DFT results

a-GaZnO (Ga:Zn = 5:1), O atom (bonded to 2 Ga at 1.75 to 1.79 Å), defect-free, melt-quenched sample 4 by HSE06 on r²SCAN geometries (remark: such values missed their lab check; a learned potential made the glass; the sign means little, as η is near 1) → quadrupole coupling C_Q of ¹⁷O 4.72 MHz
gas-phase TS for protolytic formation of MoCl2F2 from MoCl3F and HF with release of HCl, triplet pathway by ωB97X-D3(BJ) → Mo-Cl distance (breaking bond) 2.44 Å, Mo-Cl Mayer bond order (breaking bond) 0.73, H-F distance (breaking bond) 1.01 Å, H-F Mayer bond order (breaking bond) 0.71, Mo-F distance (forming bond) 2.16 Å, Mo-F Mayer bond order (forming bond) 0.35
TiN (space group Fm-3m), Sn_i diffusion by r2SCAN meta-GGA (remark: not checked against measurements) → migration barrier (in all three dimensions) 1.75 eV, solution energy at the highest saddle (against bulk Sn) 17.02 eV, energy of the true interstitial above the lowest form, where it takes a host atom's site 0.47 eV, migration barrier as a true interstitial, never resting on a host atom's site 1.28 eV
the aqueous conversion of [Zr(C6H10NO4)(OH)(H2O)2] (capped octahedral, singlet, ligand bound by 2 alcohol O, 1 amine N and 1 carboxyl O) to [Zr(C6H11NO4)(OH)2(H2O)] (pentagonal bipyramidal, singlet, ligand bound by 1 alcohol O, 1 alcohol OH, 1 amine N and 1 carboxyl O, protonated at coordinated alcohol O), balanced by liquid water; ligand, in any protonation state: bicinate by ωB97M-V/SMD//B3LYP-D4 with no outer waters (remark: not checked against measurements) → standard Gibbs energy change at 25 °C -0.4 kJ/mol
wurtzite ZnO (space group P63mc), Li on Zn's site next to Li on Zn's site, charge -1, spin 1/2, about C1 symmetry, nucleus: Zn with 4 O at 1.93 to 1.99 Å, 3.55 Å from the atom with the most spin by PBEsol on HSE06 geometries → quadrupole coupling eQVzz/h of ⁶⁷Zn -8.88 MHz, net spin on the atom (in its Voronoi cell) 0.003 electrons
initially bare NbN(100), after replacing 7.7 N per nm² by O, removal of one surface atom as NbO2(g), 0.78 nm² cell by r²SCAN+rVV10 (remark: not checked against measurements; a rebuilt layer, which a real surface needn't reach; an upper bound) → removal energy (at the easiest site found, with any ligands taken from the surface) 7.47 eV
SiH3N(CH3)2* dissociation to N(CH3)2* and SiH3* on the Si-terminated TaSi2(10-12) surface at a precoverage of 7.9 Br nm⁻², 1.53 nm² surface supercell by RPBE//rev-vdW-DF2 (remark: the layer has a lower arrangement that the search missed; the saddle has no imaginary mode on a rigid slab; the surface itself rearranges; the layer rearranges into a higher form than its reference, and a lower one may exist; may include a further rebuilding of the surface; a lower path, on which other bonds change too, may exist; it binds differently on the clean surface) → energy of the transition state less that on the clean surface, both relative to the gas 5.32 eV
amorphous In-Ga-Zn oxide (In:Ga:Zn = 3:1:1), O atom (bonded to 3 In and 1 Zn; 3.92 Å from the defect) at an O vacancy (charge +2; the missing O was bonded to 3 In; nearest metals In at 2.2 Å, In at 2.5 Å, In at 3.1 Å, Ga at 3.5 Å and In at 3.5 Å) by r2SCAN meta-GGA (remark: not checked against measurements; a learned potential made the glass; without the cell's charged background, about 0.2 eV higher per unit of positive charge; with the core hole its sign may differ) → initial-state O 1s binding-energy shift (relative to its element's mean in the defect-free film) 0.31 eV, initial-state O 1s binding-energy shift (relative to the same atom without the defect) 0.06 eV